Calculated properties

crystal & symmetry & functional & mean F-center absorption energy (EOM-CCSD) [eV] & photon energy hν of the lowest F-centre band component (EOM-CCSD) [eV] & splitting of the F-center band components at the EOM-CCSD level [eV] \\
\hline
Ca2MgO3 & #164 & EOM-CCSD & 4.62 & 4.33 & 0.43 \\
B3 beryllium telluride & - & EOM-CCSD & 2.16 & 2.157 & 0.00 \\
magnesium sulfide & #216 & EOM-CCSD & 3.24 & 3.236 & 0.00 \\
Sr2OTe & #129 & EOM-CCSD & 2.46 & 2.29 & 0.52 \\
Rb4OI2 & #139 & EOM-CCSD & 1.97 & 1.90 & 0.21 \\